DFT results

According to finite-field PBEsol, those unreacted O-H bonds that were held in place (4 per cell) around the step O-HfCl3* + H2O → O-HfCl2(OH)* + HCl (earlier: HfCl4 binds at O-H and loses Cl as HCl) on α-cristobalite SiO$_2$(101) slab bearing 4.9 single silanols (≡Si-OH) per square nanometer of surface (in-plane cell area of 1.6 nm²) (remark: not checked against measurements; each bond is taken as a local mode) has an integrated molar absorption coefficient summed over their IR stretching bands (before the step, field normal to the surface) of 161 km/mol.